DFT results

Within transition-state theory on r²SCAN+rVV10, the reaction MoO2Cl2 → MoO2Cl* + Cl* at a full inhibitor layer of butanethiol (bound by BuSH + OH* → C4H9S* + H2O; 5.2 per nm²) on a-InGaZnO4 (6.9 OH/nm²) (A = 1.16 nm², P = 10 Pa) (remark: not checked against measurements; an unconfirmed saddle; one patch of a glass that a learned potential made; the product can fall back, so it assumes a further step that takes 1 s; the slab has a lower form; with estimated vibrations) is found to have a log10 of the net rate per site in s⁻¹, ignoring competing reactions (250 °C) of -14.1, a log10 of the net rate per site in s⁻¹, ignoring competing reactions (400 °C) of -13.9 and a log10 of the net rate per site in s⁻¹, ignoring competing reactions (550 °C) of -13.7.